DFT results

Within DFT-HSE06, SrAl2Te4 (P4/nbm) is found to have a unit-cell edge length a of 8.349 angstrom, a lattice parameter c of 6.715 angstrom, a mass density of 4.626 g cm⁻³, a nearest-neighbor distance averaged over all atoms of 2.754 angstrom and a closest atom–atom distance of 2.625 angstrom.